DFT results

Calculations on a surface Zr atom (bonded to 6 O, and to N of the adsorbate; 1.2 Å below the adsorbate-free surface's top heavy atom) beside the adsorbed product of the step O-Zr(NEtMe)3* + H2O → O-Zr(NEtMe)2(OH)* + HNEtMe (earlier: Zr(NEtMe)4 binds at O-H and loses NEtMe as HNEtMe) on hydroxylated m-ZrO2(-111) at a bridging OH coverage of 4.5 nm⁻² (coverage 0.75 per nm²) with PBEsol ΔSCF on r²SCAN+rVV10 geometries (remark: its lab check passed, but had no case like this; the product may have lower forms; less sure for a transition metal in a compound) yield a XPS chemical shift of Zr 3d5/2 from the substrate component of 0.15 eV.